DFT results

compound; space group; theory; mean density of states in a window of roughly ±0.2 eV centred on EF [states/eV per atom]
Ni2Sn3; #167; BLYP; 0.474